Simulation summary

Crystal & Symmetry & Method & Mean atomic volume [Å³/atom] \\
\hline
SrPdAg & P6̄m2 & PET-OMat-S (machine-learned potential) & 26 \\